1. Si (Fd-3m), Si-site Cd impurity at the 90-degree Shockley partial dislocation, Burgers vector 1/6⟨112⟩, line along ⟨110⟩, glide plane (111), core structure: glide set, with the single-period reconstruction, one defect per 15.4 Å of line: HSE06 on r2SCAN geometries (remark: not checked against measurements) lowest-formation-energy charge state in the dislocation core, E<sub>F</sub> at midgap 0.00 e, equilibrium charge state q in the bulk for E<sub>F</sub> = E<sub>VBM</sub> + E<sub>g</sub>/2 -1 e, charge transition level ε(0/-1) at the dislocation core, relative to the bulk VBM 0.84 eV, charge transition level ε(-1/-2) at the dislocation core, relative to the bulk VBM 0.93 eV, ε(+1/0) − E<sub>VBM</sub> in the bulk 0.20 eV, ε(0/-1) − E<sub>VBM</sub> in the bulk 0.47 eV
2. Re (P6<sub>3</sub>/mmc), interstitial carbon (C<sub>i</sub>) diffusion, in the (001) plane, along the fastest direction, CH<sub>4</sub> and H<sub>2</sub> at 1 bar each, hypothetical dilute solid solution with no compound phases: r2SCAN + harmonic transition-state theory (remark: this method missed its lab check on diffusivities) log10 permeability in atoms/(m·s) at 100 °C -20.0, log10 permeability in atoms/(m·s) at 400 °C 1.4
3. cubic Y<sub>2</sub>O<sub>3</sub> (Ia-3), (H<sub>i</sub>–H<sub>i</sub>) defect complex, charge -1, spin 1/2, about C3 symmetry, nucleus: Y with 6 O at 2.27 to 2.31 Å, 4.36 Å from the atom with the most spin, mean of 3 alike: r2SCAN on HSE06 geometries (remark: this charge is never the stable one; the isotropic part lacks core polarization) isotropic part of the ⁸⁹Y hyperfine tensor -3.47 MHz, ⁸⁹Y dipolar hyperfine coupling constant T (A∥ = A<sub>iso</sub> + 2T) -0.50 MHz
4. monoclinic HfO<sub>2</sub>(-111) hydroxylated to 2.3 terminal OH/nm² and 2.3 bridging OH/nm², reaction O-H* + NbF5 → O-NbF4* + HF (first ligand exchange), 1.31 nm² supercell: r2SCAN+rVV10 calculated initial band gap E<sub>g</sub> of the thin slab with its surface states 4.84 eV, calculated electronic gap of the thin slab model with its surface states in the TS structure 3.70 eV, calculated E<sub>gap</sub> (thin slab, incl. surface states, after reaction, any gas product removed) 3.87 eV
5. HfC (Fm-3m), Cd migration by the interstitial mechanism: r2SCAN meta-GGA Bader charge of Cd in the lowest-energy configuration -0.41 e, local magnetic moment on Cd in the most stable configuration 0 μB, defect relaxation volume in the ground state 23.8 Å³, minimum Cd-C distance in the ground state 2.26 Å, minimum Cd-Hf distance in the ground state 2.56 Å
6. the reaction Rh(CH2CHCH2)(CO)2* → Rh(CH2CHCH)(CO)2* + H* on Rh(111) precovered with 2.0 CH2CHCH2 per nm², 1.01 nm² cell: optB88-vdW//rev-vdW-DF2 (remark: the same calculation in rev-vdW-DF2 missed its lab check on clean surfaces' barriers) E<sub>a</sub> from the adsorbed reactant 0.97 eV, transition-state level on the energy profile, with the gas-phase reactant as zero -2.27 eV, coverage-induced shift of the transition-state energy from its clean-surface value, both relative to the gas phase 0.09 eV
7. ZrSiO<sub>4</sub> (I4<sub>1</sub>/amd), (Y<sub>Zr</sub>–Y<sub>Zr</sub>) defect complex, charge -1, spin 1/2, about Cs symmetry, nucleus: Si with 4 O at 1.58 to 1.68 Å, 1.68 Å from the atom with the most spin: PBEsol on HSE06 geometries (remark: the isotropic part lacks core polarization) Si-29 contact hyperfine constant 18.8 MHz, ²⁹Si anisotropic hyperfine parameter b (with A∥ = a + 2b) -0.47 MHz
8. low-cristobalite SiO<sub>2</sub>(101) carrying 4.9 single (Q³) SiOH groups per 100 Å², reaction O-SiH3* + HCOOH → O-SiH2(O2CH)* + H2 (co-reactant's ligand exchange; following O-H* + SiH3(NiPr2) → O-SiH3* + HNiPr2; the grafted Si is bonded to one O of the surface), 1.63 nm² supercell: r2SCAN+rVV10 energy of the slab's highest occupied state with respect to vacuum prior to reaction -8.12 eV, slab LUMO energy relative to vacuum before the reaction step -1.52 eV, change in the slab's outward dipole per supercell on going from the initial surface to the saddle point 0.10 e Å
9. beta-Si3N4 (P63/m), B on Si's site next to Mg on Si's site, charge 0, spin 1/2, about C1 symmetry, nucleus: Mg with 4 N at 1.90 to 2.06 Å, part of the defect, 2.06 Å from the atom with the most spin: DD-PBE0 on HSE06 geometries ²⁵Mg NQCC 17.3 MHz, spin-up minus spin-down electron count in the atom's Voronoi cell 0.003 electrons
10. aqueous-phase reaction of SiH(OH)<sub>2</sub>–OSiH<sub>3</sub> (HSQ cluster model) with HF plus H<sub>3</sub>O⁺ that breaks the Si–O bond, 3 additional explicit water molecules, 1 M preassociated etchant, associative pathway: LC-ωPBE-D3(BJ)/SMD//B3LYP-D4 (remark: this method missed its lab check) complexation free energy at 25 °C (reactant complex minus separated reactants) 23.1 kJ/mol
11. GaN, (Vac<sub>N</sub>–P<sub>N</sub>) defect complex, charge -1, Cs symmetry, atom: the defect's P, with 4 Ga as neighbours: r2SCAN meta-GGA on-site IFC along the stiffest principal axis (rest of the lattice fixed) 20.1 eV/Å², self-force constant along the middle principal axis with the rest of the lattice frozen 18.7 eV/Å², on-site force constant along the softest direction (all other atoms fixed) 18.2 eV/Å²
12. TiN(111) with a full monolayer of NH in the next-layer N positions, reaction N-H* + SiH2Cl2 → N-SiH2Cl* + HCl (first ligand exchange), 0.93 nm² surface cell: r2SCAN+rVV10 ZPE(TS) − ZPE(adsorbed state) 0.02 eV, ΔE<sub>ZPE</sub> of the TS with respect to the separated reactants 0.03 eV, ZPE correction to the adsorption energy of the unreacted adsorbed state 0.01 eV, ΔE<sub>ZPE</sub> of the overall reaction, from separated reactants to separated products -0.08 eV
13. sapphire (Al<sub>2</sub>O<sub>3</sub>), (La<sub>Al</sub>–Cl<sub>O</sub>) defect complex, defect charge of +1: r2SCAN meta-GGA (remark: such values missed their lab check) O 1s binding energy shift relative to defect-free bulk in the initial-state approximation (single atom 5.8 Å from the defect centre) 0.52 eV
14. HfZrO<sub>4</sub> (P-1), Co<sub>Hf</sub>, ordered compound, μ<sub>i</sub> set to the pure elements: HSE06 hybrid DFT (remark: a hybrid suits this metal reservoir poorly; not checked against measurements) defect formation energy with E<sub>F</sub> halfway between the VBM and CBM 7.43 eV, thermodynamically stable charge state at E<sub>F</sub> = E<sub>VBM</sub> + E<sub>g</sub>/2 -2 e, E<sub>f</sub>(q = +3, E<sub>F</sub> = E<sub>VBM</sub>) 7.71 eV, E<sub>f</sub>(q = +2, E<sub>F</sub> = E<sub>VBM</sub>) 8.18 eV, E<sub>f</sub>(q = -1, E<sub>F</sub> = E<sub>VBM</sub>) 10.80 eV, E<sub>f</sub>(q = -2, E<sub>F</sub> = E<sub>VBM</sub>) 12.88 eV
15. pristine Ru(0001), band of the antisymmetric C-H stretch of CH2 bonded to O and Ru (one mode per cell) at the reacting site after the step OMe* → H2C=O* + H* (earlier: OMe is adsorbed alone), cell area 1.0 nm²: GGA-PBEsol (remark: not checked against measurements; the product may have lower forms) IR intensity per cell with the field normal to the surface 0.0 km/mol
16. gas-phase ligand exchange between Mo(CH2CHCH2)4 and AlCl3 to form Mo(CH2CHCH2)3Cl and Al(CH2CHCH2)Cl2: collision-limit rate theory on ωB97M-V//ωB97X-D3(BJ) (remark: not checked against measurements; no saddle was found, and the real rate may be far lower; one step's saddle wasn't found in DFT) log10 per-collision reaction probability (upper bound, 100 °C, high-pressure limit) -6.1, log10 per-collision reaction probability (upper bound, 200 °C, high-pressure limit) -4.2, log10 per-collision reaction probability (upper bound, 300 °C, high-pressure limit) -2.9, log10 per-collision reaction probability (upper bound, 400 °C, high-pressure limit) -2.0
17. beta-Ga<sub>2</sub>O<sub>3</sub> (C2/m), (Fe<sub>Ga</sub>–C<sub>O</sub>) defect complex, charge +3, spin 2, on the Ga site with 6 O at a mean 2.00 Å and the O site with 3 Ga at a mean 1.87 Å, about Cs symmetry, nucleus: O with 1 C at 1.29 Å and 1 Ga at 1.96 Å, 2.71 Å from the atom with the most spin, mean of 2 alike: HSE06 hybrid DFT smallest-magnitude principal value of the ¹⁷O hyperfine tensor -1.47 MHz, principal component of A(¹⁷O) with the second-largest magnitude -1.58 MHz, largest-magnitude principal value of the ¹⁷O hyperfine tensor -5.38 MHz, core correction A<sub>1c</sub> to the ¹⁷O Fermi-contact hyperfine coupling 0.69 MHz
18. amorphous In-Ga-Zn oxide (In:Ga:Zn = 3:2:1), O atom (bonded to 3 In; 2.77 Å from the defect) at an O vacancy (charge +2; the missing O was bonded to 2 In, 1 Ga and 1 Zn; nearest metals In at 2.5 Å, Zn at 2.5 Å, In at 2.6 Å, Ga at 3.1 Å and Ga at 3.1 Å): LAK on r2SCAN geometries (remark: such values missed their lab check; a learned potential made the glass) ¹⁷O quadrupole coupling C_Q (eQV_zz/h) 4.97 MHz
19. hexagonal La<sub>2</sub>O<sub>3</sub>, (N<sub>O</sub>–Al<sub>La</sub>) defect complex, charge -1, at a 4-fold site of O, C1 but nearly Cs symmetry, local vibrational mode: the highest of 4, shared by the defect's Al and N: PBEsol at r2SCAN's lattice (remark: its lab check passed, but had no case like this) vibrational frequency in the harmonic approximation 678 cm⁻¹
20. amorphous indium-zinc oxide (1:5 In:Zn), O atom (neighbours Zn at 1.91 Å (which has 4 O), Zn at 1.94 Å (4 O), Zn at 1.95 Å (4 O), Zn at 2.11 Å (4 O)), quenched structure 4, no defects, broadening of 1 eV, energy axis shifted so the ZnO peak matches experiment: r2SCAN with half a core hole (remark: such values missed their lab check; a learned potential made the glass) O K-edge absorption onset at a cross section of 0.25 Mb 531.96 eV, spectral centroid E<sub>c</sub> of the oxygen K-edge absorption in the range 528 to 548 eV 538.86 eV, O K-edge absorption peak energy (single peak) 537.4 eV
21. gaseous In(OAc), name: (acetato)indium: binary-encounter-Bethe (BEB) theory on Hartree-Fock orbitals with an ωB97M-V threshold (remark: this method missed its lab check) total electron ionization (EI) cross-section maximum 10.8 Å²
22. ferroelectric o-phase (Pca21) ZrO<sub>2</sub> (111) layer between two grounded Ru (0001) contacts, 6 cation planes thick, hcp Ru strained to fit the film, abrupt single-domain model, polarization counted from cubic fluorite, with 1/2 F added for each outermost cation at its top interface: PBEsol on r2SCAN+rVV10 geometries (remark: not checked against measurements; rough, as the potential in the film isn't linear; such voltages were far off in lab checks, mostly with the wrong sign) (φ<sub>n</sub>^top − φ<sub>n</sub>^bottom)/e at zero displacement field -0.01 V
23. MgF2(110), ligand transfer F* + AlCl3 → Cl* + AlFCl2, which hands Cl to a top Mg atom (originally bonded to 5 F), 1.58 nm² cell: rev-vdW-DF2//r2SCAN+rVV10 (remark: not checked against measurements) E<sub>ads</sub> before reaction (negative = bound) -2.02 eV
24. HfO<sub>2</sub>/SiO<sub>2</sub> gate stack on Si(110), O atom (bonded to 3 Hf at 2.02 to 2.29 Å; 2.5 Å from the defect's centre; 4.5 Å into the amorphous HfO2 from the SiO2/HfO2 interface nearest the channel's lower face) at an O vacancy (charge 0; 4.8 Å into the amorphous HfO2 from the SiO2/HfO2 interface nearest the channel's upper face) in a stack: r2SCAN ΔSCF on HSE06 geometries (remark: atoms' shifts narrowly missed their lab check; one small model of the interface; includes this model's interface dipole) O 1s core-electron binding energy (CEBE) minus its mean inside the amorphous SiO<sub>2</sub> on the channel's top face without the defect -1.62 eV